According to r2SCAN meta-GGA, tetragonal CaY₂Al (P4/mmm) has an average partial charge on calcium by Bader partitioning of 1.05 e, an average partial charge on yttrium by Bader partitioning of 0.45 e and an average partial charge on aluminum by Bader partitioning of -1.95 e.